DFT results

formula & symmetry & system & method & remark & result & measured \\
\hline
GeLa2MgO6 & R-3 & hydrogen-for-oxygen substitution, 1 out of 18 & optB88-vdW & doubtful: it includes the strain energy of another functional's geometry & substitution energy 5.96 eV & - \\
AsGa2InP2 & Imm2 & - & HSE & - & shear modulus (Hill average) 44.69 GPa; Young's modulus (Hill average) 112.0 GPa; Poisson's ratio (Hill average) 0.253; longitudinal speed of sound in a polycrystal 5.349 km/s; transverse speed of sound in a polycrystal 3.075 km/s; elastic Debye temperature 358.1 K & - \\
Ag12GeO16S2Sn & I-4m2 & - & MACE-MPA-0 (machine-learned potential) & - & formation energy -0.84 eV per atom & - \\
Fe3Ni7 & C2/m & (1 0 0) face, film 12.4 angstroms in thickness & GGA-PBEsol & - & net magnetic moment 1.32 μB per atom & - \\
MgSSeZn & Pm & arsenic-for-selenium substitution (site 4 of 4), 1 out of 8 & r²SCAN & - & lattice constant a 6.982 Å; lattice constant b 3.950 Å; lattice constant c 13.18 Å; mean distance from the doped site to its 4 nearest neighbours 2.534 Å; change in volume per atom 0.085 % & - \\
BaPdSn & P213 & - & r²SCAN & - & formation energy -0.82 eV per atom & - \\
TiCo & Cmcm & (001) surface, 7.9 Å film & r2SCAN+rVV10 & - & calculated band gap 0.00 eV & bulk TiCo (Pm-3m): band gap = 0 eV (a metal, no gap) \\
Zr6SiSb2 & P31m & neutral Si-on-Sb antisite, 27-atom cell & GGA-PBEsol & doubtful: the average over energy may be far from the value at the Fermi level itself, and can even change the other way & density of states within about 0.4 eV of the Fermi level 0.520 states/eV per atom & - \\